DFT results

[revPBE+D3(BJ)] LaLuO3 (R-3c), at 12 GPa: directionally averaged hole effective mass (harmonic mean) = 0.959 mₑ
[MS2] HgPb5S3Te3 (P3m1) (remark: doubtful: the gap is so narrow that the bands may be inverted): directionally averaged hole effective mass (harmonic mean) = 0.704 mₑ
[DFT-PBE] wurtzstannite SnZnAg2S4: directionally averaged hole effective mass (harmonic mean) = 0.290 mₑ
[DFT-PBE] Ta2O5 (Pmmn), +1% biaxial strain in the (100) plane (remark: doubtful): directionally averaged hole effective mass (harmonic mean) = 2.243 mₑ
[DFT-PBEsol] NbTaO5 (P2/m), +0.5% biaxial strain in the (100) plane: directionally averaged hole effective mass (harmonic mean) = 1.757 mₑ, E_strained − E_unstrained = 0.497 meV/atom, mean in-plane stress σ∥ (positive = tensile) = 1.626 GPa
[DFT-PBEsol] Zn2CdS2Se (P3m1), +2.4% biaxial strain in the (0001) plane, other dimensions held: directionally averaged hole effective mass (harmonic mean) = 0.282 mₑ, E_strained − E_unstrained = 10.14 meV/atom, mean in-plane stress σ∥ (positive = tensile) = 3.167 GPa
[DFT (r2SCAN)] SrHfO3 (P63/mmc), on the lattice of SrTiO3: directionally averaged hole effective mass (harmonic mean) = 1.125 mₑ
[LDA (VWN)] InS (P6_3/mmc), on the lattice of InSe (remark: doubtful: the gap is so narrow that the bands may be inverted): directionally averaged hole effective mass (harmonic mean) = 0.141 mₑ
[DFT-PBEsol] GeSe, sheet, +3% biaxial strain in its plane: directionally averaged hole effective mass (harmonic mean) = 0.415 mₑ
[DFT-PBEsol] Ga2InScO6 (P-3m1): directionally averaged hole effective mass (harmonic mean) = 2.193 mₑ
[DFT-PBEsol] Hf2YLaO7 (Imma) (remark: doubtful): directionally averaged hole effective mass (harmonic mean) = 0.751 mₑ
[DFT-PBEsol] SrLi4N2 (I4_1/amd): directionally averaged hole effective mass (harmonic mean) = 4.342 mₑ
[TPSS] Na2PtO2 (Immm), +2.4% biaxial strain in the (001) plane (remark: doubtful): directionally averaged hole effective mass (harmonic mean) = 2.312 mₑ
[DFT-PBE] In3GaSc2N6 (Cm), -3% biaxial strain in the (100) plane, other dimensions held (remark: doubtful): directionally averaged hole effective mass (harmonic mean) = 0.477 mₑ
[DFT-PBE] Pb3ZrTi2O9 (P4mm), +3% uniaxial strain along [110], other dimensions held: directionally averaged hole effective mass (harmonic mean) = 0.680 mₑ, E_strained − E_unstrained = 7.777 meV/atom, σ_uniaxial (tensile > 0) = 5.747 GPa
[DFT-PBE] Sr3SiSe (P3m1), at 2 GPa (remark: doubtful): directionally averaged hole effective mass (harmonic mean) = 0.424 mₑ